[PBE+D3(BJ)] Sb2Se2Te, nanosheet, two layers, parallel, Se over Te (remark: doubtful): conduction band minimum below the vacuum level = 4.15 eV